First-principles data

* gas-phase reaction CoCp(CO)2 + Si(CH3)(OSiH3)3 → Co(CH3)(CO)2 + Si(OSiH3)3(cyclo[CHCHCHCHCH]), second reactant: a molecular model of a methyl; surface modeled: a low-k organosilicate: ωB97X-D3(BJ) ΔS_act at 298 K and 1 bar (triplet PES, separated reactants as reference) -200.7 J/(mol K), ΔZPE‡ relative to separated reactants (triplet path) -5.2 kJ mol⁻¹
* gas-phase reaction Hf(CH3)2Cp2 + B(OH)(OSiH3)2 → Hf(OB(OSiH3)2)(CH3)2Cp + CpH, second reactant: a molecular model of boron's hydroxyl; surface modeled: silica: ωB97X-D3(BJ) S(TS) − S(separated reactants) at 298 K and 1 bar on the singlet spin surface -191.4 J/(mol K), zero-point energy correction to the activation enthalpy from separated reactants (singlet pathway) -14.4 kJ mol⁻¹
* gas-phase reaction Hf(CH3)2Cp2 + Si(OH)2(OSiH3)2 → Hf(OSi(OH)(OSiH3)2)(CH3)2Cp + CpH, second reactant: a molecular model of a geminal silanol; surface modeled: silica: ωB97X-D3(BJ) S(TS) − S(separated reactants) at 298 K and 1 bar on the singlet spin surface -216.0 J/(mol K), zero-point energy correction to the activation enthalpy from separated reactants (singlet pathway) -10.4 kJ mol⁻¹
* gas-phase reaction MoOCl4 + Si(OOH)(OSiH3)3 → Mo(OOSi(OSiH3)3)(OH)Cl4, second reactant: a molecular model of a hydroperoxide; surface modeled: silica: ωB97X-D3(BJ) (remark: another of the model's groups binds in the highest saddle, which may lie too low) S(TS) − S(separated reactants) at 298 K and 1 bar on the singlet spin surface -225.3 J/(mol K), zero-point energy correction to the activation enthalpy from separated reactants (singlet pathway) -4.5 kJ mol⁻¹
* homogeneous gas reaction in which Ti(CH3)Cl3 and Si2H6 swap ligands to yield TiH(CH3)Cl2 and SiH3SiH2Cl: ωB97X-D3(BJ) S(TS) − S(separated reactants) at 298 K and 1 bar on the singlet spin surface -157.3 J/(mol K), zero-point energy correction to the activation enthalpy from separated reactants (singlet pathway) 6.4 kJ mol⁻¹
* Ga(CH3)3 + HCl → Ga(CH3)2Cl + CH4 (gas-phase protonolysis): ωB97X-D3(BJ) S(TS) − S(separated reactants) at 298 K and 1 bar on the singlet spin surface -138.5 J/(mol K), zero-point energy correction to the activation enthalpy from separated reactants (singlet pathway) 2.2 kJ mol⁻¹
* TiF4 + HI → TiF3I + HF (gas-phase protonolysis): ωB97X-D3(BJ) S(TS) − S(separated reactants) at 298 K and 1 bar on the singlet spin surface -129.5 J/(mol K), zero-point energy correction to the activation enthalpy from separated reactants (singlet pathway) -0.1 kJ mol⁻¹
* gas-phase reaction Hf(CH3)2Cp2 + Si(NH2)4 → Hf(CH3)(NH2)Cp2 + Si(CH3)(NH2)3, second reactant: a molecular model of an amino group; surface modeled: silicon nitride: ωB97X-D3(BJ) (remark: another of the model's groups binds in the highest saddle, which may lie too low) S(TS) − S(separated reactants) at 298 K and 1 bar on the singlet spin surface -216.6 J/(mol K), zero-point energy correction to the activation enthalpy from separated reactants (singlet pathway) 18.5 kJ mol⁻¹
* SiCl4 + HCOOH → SiCl3OCHO + HCl (gas-phase protonolysis): ωB97X-D3(BJ) S(TS) − S(separated reactants) at 298 K and 1 bar on the singlet spin surface -166.6 J/(mol K), zero-point energy correction to the activation enthalpy from separated reactants (singlet pathway) -3.9 kJ mol⁻¹
* the gas-phase reaction MoO2Br2 + B(OH)(OSiH3)2 → MoO2(OB(OSiH3)2)Br + HBr, second reactant: a molecular model of boron's hydroxyl; surface modeled: silica: ωB97X-D3(BJ) (remark: another of the model's groups binds in the highest saddle, which may lie too low) S(TS) − S(separated reactants) at 298 K and 1 bar on the singlet spin surface -183.5 J/(mol K), zero-point energy correction to the activation enthalpy from separated reactants (singlet pathway) -12.9 kJ mol⁻¹
* the gas-phase reaction Ru(chd)(CO)2 + SiF(OH)(OSiH3)2 → RuH(OSiF(OSiH3)2)(chd)(CO)2, second reactant: a molecular model of a silanol beside a fluoride; surface modeled: silica; chd: 1,3-cyclohexadiene: ωB97X-D3(BJ) S(TS) − S(separated reactants) at 298 K and 1 bar on the singlet spin surface -223.8 J/(mol K), zero-point energy correction to the activation enthalpy from separated reactants (singlet pathway) -5.6 kJ mol⁻¹
* gas-phase reaction Hf(CH3O)3Cp + cyclo[CH2SiH2CH2SiH2] → Hf(CH2SiH2CH2SiH2OCH3)(CH3O)2Cp, second reactant: a molecular model of a carbosilane ring of two Si; surface modeled: a low-k organosilicate: ωB97X-D3(BJ) S(TS) − S(separated reactants) at 298 K and 1 bar on the singlet spin surface -229.8 J/(mol K), zero-point energy correction to the activation enthalpy from separated reactants (singlet pathway) 11.1 kJ mol⁻¹
* gas-phase reaction Ru(C2H5)Cp(CO)2 + Si(OH)(CH3)(OSiH3)2 → Ru(OSi(CH3)(OSiH3)2)Cp(CO)2 + C2H6, second reactant: a molecular model of a silanol beside a methyl; surface modeled: a low-k organosilicate: ωB97X-D3(BJ) S(TS) − S(separated reactants) at 298 K and 1 bar on the singlet spin surface -206.0 J/(mol K), zero-point energy correction to the activation enthalpy from separated reactants (singlet pathway) -10.3 kJ mol⁻¹
* gas-phase abstraction Cu(iPr-amd) + Cl → Cu(CH3CH(CH3)NC(CH3)NC(CH3)CH3) + HCl, iPr-amd: N,N'-diisopropylacetamidinate: ωB97X-D3(BJ) activation entropy at 298 K and 1 bar relative to the separated reactants on the doublet surface -120.8 J/(mol K), vibrational zero-point component of Δ‡H on the doublet PES referenced to the separated reactants -14.2 kJ mol⁻¹
* the gas-phase insertion SiBr4 + SiCl2 → SiBr3SiBrCl2: ωB97X-D3(BJ) S(TS) − S(separated reactants) at 298 K and 1 bar on the singlet spin surface -166.8 J/(mol K), zero-point energy correction to the activation enthalpy from separated reactants (singlet pathway) 2.1 kJ mol⁻¹
* protonolysis channel of the gas-phase Al(CH3)3 + (CH3)3CNH2 reaction leading to Al((CH3)3CNH)(CH3)2 + CH4: ωB97X-D3(BJ) S(TS) − S(separated reactants) at 298 K and 1 bar on the singlet spin surface -180.8 J/(mol K), zero-point energy correction to the activation enthalpy from separated reactants (singlet pathway) -3.3 kJ mol⁻¹